r²SCAN+rVV10 predicts that GeSnO₂Cl₂ (P4mm) has an E_f of -1.1 eV/atom. DFT-PBEsol predicts that CsNbCl₆ (caesium hexachloroniobate(V)) (F-43m) has an E_f of -1.6 eV/atom. DFT (LDA) predicts that BaSrLaFeO₆ (F-43m) (remark: not the ground state; doubtful: it includes the strain energy of another functional's geometry) has an E_f of -2.7 eV/atom. BEEF-vdW gives PtCo₂ (Fd-3m) an E_f of 0.0 eV/atom.